DFT results

Within r2SCAN+rVV10, a single Mg adatom at a type-A step edge (square microfacet) of Hf(0001) (remark: the slab's magnetism may be an artefact) is found to have a ΔE(terrace → step foot) of -0.391 eV.
one Co adatom at the triangular-microfaceted B step of the Ti(0001) surface was studied in RPBE, where its ΔE(terrace → step foot) equals -0.447 eV.
one Pt adatom at the triangular-microfaceted B step of the Al(111) surface was studied in GGA-PBEsol (remark: the adatom is metastable, as it's lower once it enters or rearranges the surface), where its ΔE(terrace → step foot) equals -1.175 eV.
Within GGA-PBEsol, a single Cr adatom at a type-A step edge (square microfacet) of Ir(111) is found to have a ΔE(terrace → step foot) of -1.276 eV.
Within r2SCAN+rVV10, a single Cr adatom at an A step (with a square microfacet) of Rh(111) (remark: the slab's magnetism may be an artefact) is found to have a ΔE(terrace → step foot) of -0.980 eV.
a single W adatom at a B step (with a triangular microfacet) of Zr(0001) was studied in r2SCAN+rVV10 (remark: the adatom is metastable, as it's lower once it enters or rearranges the surface; the slab's magnetism may be an artefact), where its ΔE(terrace → step foot) equals -1.533 eV.
a single Nb adatom at a type-A step edge (square microfacet) of Os(0001) was studied in RPBE, where its ΔE(terrace → step foot) equals -1.295 eV.
a single Sn adatom at a type-A step edge (square microfacet) of Ni(111) was studied in r2SCAN+rVV10, where its ΔE(terrace → step foot) equals -0.854 eV.
an isolated Ru adatom at a close-packed step edge of Pt(100) was studied in RPBE, where its ΔE(terrace → step foot) equals -0.156 eV.
Within GGA-PBEsol, a single Ta adatom at a type-A step edge (square microfacet) of Au(111) (remark: the adatom is metastable, as it's lower once it enters or rearranges the surface) is found to have a ΔE(terrace → step foot) of -1.626 eV.
Within GGA-PBEsol, one Bi adatom at the triangular-microfaceted B step of the Ru(0001) surface is found to have a ΔE(terrace → step foot) of -0.606 eV.
an isolated Al adatom at a close-packed step edge of Nb(110) was studied in r2SCAN+rVV10 (remark: the program warned about an electronic state; the slab's magnetism may be an artefact), where its ΔE(terrace → step foot) equals -1.075 eV.
an isolated Zr adatom at a close-packed step edge of W(110) was studied in r2SCAN+rVV10 (remark: the slab's magnetism may be an artefact), where its ΔE(terrace → step foot) equals -0.854 eV.
Within RPBE, a single Mg adatom at a close-packed step of Cu(100) is found to have a ΔE(terrace → step foot) of -0.398 eV.
a single Co adatom at a type-A step edge (square microfacet) of Ag(111) was studied in RPBE, where its ΔE(terrace → step foot) equals -0.554 eV.
Re/Re(0001), single adatom at a B-type step was studied in r2SCAN+rVV10, where its ΔE(terrace → step foot) equals -0.834 eV.
a single Mn adatom at a type-A step edge (square microfacet) of Pd(111) was studied in RPBE (remark: the slab's magnetism may be an artefact), where its ΔE(terrace → step foot) equals -0.760 eV.
an isolated Hf adatom at a close-packed step edge of Mo(110) was studied in r2SCAN+rVV10 (remark: the program warned about an electronic state; the slab's magnetism may be an artefact), where its ΔE(terrace → step foot) equals -1.068 eV.